At the r2SCAN meta-GGA level, the LaCuZn₂ (021) surface (Cmcm, orthorhombic) (La termination above Zn) shows an E_vac − EF of 2.94 eV.
According to r2SCAN meta-GGA, a random alloy of RuSi0.25Ge0.75 (P213) has a ΔH_mix of 8.7 meV per atom, a regular-solution coefficient of the mixing energy of 0.093 eV per shared site, a ρ_calc of 9.66 g/cc and a relative volume deviation from Vegard's law of 0.1 %.
According to HSE06 hybrid DFT, the Th₂N₂Te (001) surface (I4/mmm, tetragonal) (half a layer of Te termination above Th, from the bulk band edges) has an electron affinity of 3.84 eV.
At the r2SCAN meta-GGA level, the Cu₂Nb₈O₂₁ (100) surface (C2/m, monoclinic) (Nb termination above 2 O, from the bulk band edges) shows an ionization energy of 4.73 eV.
At the r2SCAN with HSE06 band edges level, F replacing S (FS) in Cu₆Zn₃Sn₃Se₄S₈ (Cm, monoclinic) (Wyckoff position 4b at (0.21, 0.24, 0.93)) (remark: further charges may be stable) shows an E(+/-) - E_VBM of 0.60 eV and an E_CBM - E(+/-) of 0.33 eV.
According to r2SCAN meta-GGA, orthorhombic perovskite calcium zirconium oxide has a minimum zirconium–oxygen bond distance d_min of 2.10 angstrom and a minimum calcium–oxygen bond distance d_min of 2.33 angstrom.
At the r2SCAN meta-GGA level, the ScMn₂ (001) surface (Cmcm, orthorhombic) (half a layer of Mn termination above Sc) shows a displacement of surface manganese atoms away from the middle of the slab of 0.03 angstrom.
At the r2SCAN+rVV10 with HSE06 band edges level, a vacant S site (VS) in AgCdInS₃ (Cm, monoclinic) (Wyck. 2a, frac. coords. 0.5 0 0.25, most defect-favoring growth limit) shows a defect formation energy E^f for a mid-gap Fermi level of 1.45 eV.